First-principles data

Task: estimate the transition-state theory on r2SCAN+rVV10 (no better than guessing on published processes) result for the initial uptake of RuO4 after the inhibitor 3-hexyne (100 Pa; a full layer wherever it stays) on bare Ru(0001) versus methylated amorphous SiO2 (a model of SiOCH), with 2.8 Si-CH3 and 1.4 OH per nm² (precursor at 10 Pa) (remark: this method missed its lab check on sticking probabilities; first steps on ideal surfaces, not a film's selectivity; one patch of a glass that a learned potential made; the slab may have a lower form; this approach missed its lab check on selectivity; uptake on Ru(0001) is rough; uptake on SiOCH may be too low).
Answer: log10 of the ratio of the uptake rate on Ru(0001) to that on SiOCH at 150 °C 13.2, log10 of the ratio of the uptake rate on Ru(0001) to that on SiOCH at 250 °C 11.5 and log10 of the ratio of the uptake rate on Ru(0001) to that on SiOCH at 350 °C 10.2